DFT results

(101)-oriented α-cristobalite SiO$_{2}$ with a single-silanol surface concentration of 4.9 × 10¹⁴ cm⁻², C atom (in C3H8ClOSi; bonded to 2 H and 2 C) of the adsorbed product of the step O-Si(nPr)Cl2* + H2O → O-Si(nPr)Cl(OH)* + HCl (earlier: Si(nPr)Cl3 binds at O-H and loses Cl as HCl), adsorbed at an areal density of 0.61/nm² by r²SCAN on r²SCAN+rVV10 geometries (remark: the product may have lower forms) => net Bader charge of the carbon atom in the ground state 0.09 e, QTAIM charge of C in the presence of the core hole, including the hole's charge -1.02 e, screening electrons gained by the adsorbate with the core hole (Bader count, which overstates charge transfer) 0.06
AlH(CH3)2I* + TiI3* → Ti(CH3)I3* + AlH(CH3)I* on Al3Ti(110) (Al termination) by harmonic transition-state theory on r²SCAN+rVV10//rev-vdW-DF2 (remark: the same calculation in rev-vdW-DF2 missed its lab check on barriers; a bond is so stretched that an adsorbate may be little more than its pieces; may include the slab's own magnetism) => lg(k$_{f}$/s⁻¹) at 200 °C, site-normalised, unit coverages 6.1, lg(k$_{f}$/s⁻¹) at 300 °C, site-normalised, unit coverages 7.1, lg(k$_{f}$/s⁻¹) at 400 °C, site-normalised, unit coverages 7.7
alpha-Al2O3 in R-3c, Cr on Al's site, neutral, 3 unpaired electrons, 1e20 defects/cm³ by r²SCAN + T-matrix and Boltzmann transport (remark: this method missed its lab check; leaves out scattering by the defect's spin or reorientation) => mean phonon relaxation rate due to defect scattering at 2 THz 0.11 ns⁻¹, mean phonon relaxation rate due to defect scattering at 3 THz 0.63 ns⁻¹, mean phonon relaxation rate due to defect scattering at 4 THz 2.2 ns⁻¹, mean phonon relaxation rate due to defect scattering at 6 THz 17 ns⁻¹, mean phonon relaxation rate due to defect scattering at 8 THz 41 ns⁻¹, mean phonon relaxation rate due to defect scattering at 12 THz 44 ns⁻¹
InP, Er-for-In substitution, charge state q = 0 by hybrid DFT (HSE06) => shortest Er–P distance around Er (×4) 2.66 Å, stretching force constant between erbium and each of its 4 nearest phosphorus atoms 6.6 eV/Å²
amorphous In2O3, O atom (neighbours In at 2.03 Å (which has 4 O), In at 2.09 Å (5 O), In at 2.17 Å (5 O); 3.52 Å from the defect) at interstitial H (charge -1; as H on metal; nearest metals In at 1.8 Å, In at 2.0 Å, In at 3.1 Å, In at 3.4 Å and In at 3.4 Å) by r²SCAN ΔSCF (remark: not checked against measurements; a learned potential made the glass; usually not the lowest form at this charge; includes a lasting rearrangement of the glass; without the cell's charged background, about 0.2 eV higher per unit of positive charge) => core-electron binding energy shift ΔCEBE of O 1s from the O mean in the defect-free film -0.24 eV
one Y atom on free-standing graphene with a divacancy whose 4 rim atoms are replaced by O by rev-vdW-DF2 on r²SCAN+rVV10 geometries (remark: the same calculation in r2SCAN+rVV10 missed its lab check) => E$_{bind}$ at the most favourable binding site, free-atom reference, positive when bound 4.61 eV, saddle-point energy for passing through, measured from the free-atom limit -2.92 eV, most favourable site energy, adatom on the perfect sheet taken as zero -2.91 eV, energy at the top of the pass-through path measured from the adatom state on the pristine monolayer -1.23 eV
CsCl-type RhAl(110) roughened by a two-layer-high mound of about one monolayer of its own atoms, 100 Å² surface cell by DFT (r2SCAN) (remark: not checked against measurements; a wider cell would probably scatter more) => k∥-conserving fraction of electron reflection 0.67, R$_{inter}$ (fraction of electrons reflected into another band) 0.24
S at the symmetric [1$\bar{2}$10] tilt grain boundary with (10$\bar{1}$1) boundary plane in hcp Ru, solute concentration at the boundary of 1 atom/0.66 nm² by DFT (r2SCAN) (remark: this method missed its lab check) => minimum segregation energy over all sites, relative to a substitutional site in bulk Ru (negative if bound) -1.06 eV
bare monoclinic HfO2(001), etch step CH3F(g) → CH3 (on 1 O) + F (on 2 Hf) (CH3F breaking its C-F bond), 1.06 nm² cell by HSE06-D3(BJ)//r²SCAN+rVV10 (remark: not checked against measurements; the surface is metastable, as it has a lower form) => forward activation barrier starting from the adsorbed reactant 1.42 eV, energy of the transition state relative to the isolated reactants 0.64 eV, reverse barrier 3.34 eV
NiSi2 in Fm-3m, (331) surface, outer planes as cut: Ni/Si/Si/Ni at depths of 0.0/0.3/0.9/1.2 Å by rev-vdW-DF2 (remark: not checked against measurements; in this method the crystal is unstable against its neighbouring phases) => γ$_{surf}$ (at mid-range chemical potentials) 1.56 J m-2, γ$_{surf}$ (Si-poor limit) 1.56 J m-2, γ$_{surf}$ (Si-rich limit) 1.56 J m-2
c-Si, Sc$_{\mathrm{i}}$ center, charge +2, spin 1/2, about C3v symmetry, nucleus: Si with 4 Si at 2.35 Å, 5.97 Å from the atom with the most spin, mean of 3 alike by r²SCAN on HSE06 geometries (remark: the isotropic part lacks core polarization) => ²⁹Si isotropic hyperfine coupling constant -14.4 MHz, b(²⁹Si) (A∥ = a + 2b) -0.63 MHz
amorphous phase of In-Ga-Zn-O with 3:1:2 cation stoichiometry, O atom (bonded to 2 In and 1 Ga; 3.57 Å from the defect) at interstitial H (charge -1; as H on metal; nearest metals In at 1.7 Å, In at 3.1 Å, In at 3.3 Å, Ga at 3.6 Å and Zn at 3.7 Å) by DFT (r2SCAN) (remark: such values missed their lab check; a learned potential made the glass; usually not the lowest form at this charge) => NQCC C_Q for ¹⁷O 6.11 MHz, η (EFG) 0.19
CH$_{2}$CCCHCHCH(ads) on Rh(211) by rev-vdW-DF2 (remark: this method missed its lab check) => reaction energy of formation from gaseous CH$_{4}$ and gaseous H$_{2}$ 5.11 eV
dissociation of adsorbed SiCl$_{3}$CH$_{3}$ into SiCl$_{2}$CH$_{3}$* and Cl* on Si-terminated NbSi$_{2}$(10$\bar{1}$2) by harmonic transition-state theory on r²SCAN+rVV10//rev-vdW-DF2 (remark: the same calculation in rev-vdW-DF2 missed its lab check on barriers) => log10(k$_{f}$/s⁻¹) at 200 °C 5.6, log10(k$_{f}$/s⁻¹) at 300 °C 6.7, log10(k$_{f}$/s⁻¹) at 400 °C 7.5, common logarithm of the rate constant of the back reaction in s⁻¹ per site, at 300 °C and unit coverages -1.5, log10 of the reactive uptake coefficient per gas-surface collision at T = 300 °C -5.9
reaction Ir(CH2CHCH2)3(g) + 21/2 H2(g) → Ir(s) + 9 CH4(g) by rev-vdW-DF2 (remark: this method missed its lab check, putting depositions too far uphill) => reaction energy without zero-point or thermal corrections -10.76 eV, Gibbs free energy of reaction at 200 °C and 1 bar partial pressure of each gas -8.30 eV, Gibbs free energy of reaction at 300 °C and 1 bar partial pressure of each gas -8.10 eV, Gibbs free energy of reaction at 400 °C and 1 bar partial pressure of each gas -7.87 eV
gas-phase dissociative electron attachment e⁻ + WCl5(OEt) → WCl4(OEt)⁻ + Cl by r²SCAN-D4//ωB97X-D3(BJ) (remark: not checked against measurements) => thermodynamic threshold energy at 0 K 0.09 eV
freestanding (011)-oriented Hf$_{0.5}$Zr$_{0.5}$O$_{2}$ thin film 6 cation layers thick, cut from the ferroelectric orthorhombic Pca2_1 phase, polar along c, Hf and Zr ordered in alternate layers, positive face carrying 1 extra OH⁻ and negative face 1 extra H⁺ per 37 Å² by r²SCAN+rVV10 (remark: not checked against measurements) => polar displacement at the film centre normalised to bulk, projected on the bulk polarisation direction 109 %, magnitude of the in-plane cation–anion polar displacement at the film center 0.228 Å, polar cation shift u$_{⊥}$ w.r.t. anions (film center, toward the + face) 0.218 Å
Cu substituting for Ni at the Σ7 (321)[-111] symmetric tilt grain boundary in CsCl-type NiAl, most stable site, one solute atom per 0.92 nm² by DFT (r2SCAN) => distance between the copper solute and its closest aluminum neighbor 2.42 Å, distance between the copper solute and its closest nickel neighbor 2.59 Å, net atomic charge of the Cu solute (Bader) -1.01 e, Cu solute Voronoi volume 13.7 Å3
volume diffusion of Ti in BCC Mo by DFT-PBEsol (remark: the same calculation in r2SCAN missed its lab check) => sum of migration energy and any defect formation energy 4.38 eV
TiN(001)/HfO$_{2}$(010)/TiN(001) heterostructure with HfO$_{2}$ in the monoclinic phase, added Ti atom (bonded to 5 O at 1.79 to 2.16 Å; 3.3 Å into the monoclinic HfO2(010) from the electrode's outer plane) at Ti on Hf's site (3.3 Å into the monoclinic HfO2(010) from the electrode's outer plane) in a stack by DFT (r2SCAN) (remark: one small model of the interface; the stack has a lower, rebuilt form; includes a wider rearrangement of the stack) => ground-state net Bader charge on the titanium atom 2.26 e, screening charge (electrons gained) on the core-hole atom in bands within roughly 1 eV of E$_{F}$ 1.39
amorphous InGaZnO4 (cooled at 3 K/ps), H atom (neighbours Ga at 1.66 Å (which has 3 O), In at 2.04 Å (4 O); nearest O at 2.69 and 2.80 Å) at an O vacancy holding two H (charge +2; as one H on metal and a hydroxyl; the missing O was bonded to 1 In, 1 Ga and 1 Zn; nearest metals In at 2.0 Å, Ga at 2.0 Å, Zn at 2.5 Å, Zn at 2.9 Å and Ga at 2.9 Å) by DFT (r2SCAN) (remark: such values missed their lab check, which had only other elements; a learned potential made the glass) => electric quadrupole coupling constant C_Q of the ²H nucleus 0.078 MHz, η (EFG) 0.04
gaseous NiHCl, name: chlorohydridonickel by ωB97X-D3(BJ) => Ni–H separation 1.515 Å, Ni–Cl separation 2.118 Å, Cl-Ni-H bond angle 151 degrees
(0001) surface of LaF$_{3}$, reaction La* + 3 F* + 2 pyridine(g) → La vacancy + LaF3(py)2(g) (py = pyridine) at a top La atom (originally bonded to 9 F), A = 1.33 nm² per surface cell by RPBE//r²SCAN+rVV10 (remark: not checked against measurements) => overall energy of reaction per atom etched 1.73 eV
reaction HCl* → Cl* + H* on Si-terminated CoSi2(111) precovered with 8.1 Cl per nm², lateral cell area: 1.12 nm² by rev-vdW-DF2 (remark: not checked against measurements; the surface itself rearranges) => reaction energy relative to isolated adsorbed species, without coadsorbate interactions 0.49 eV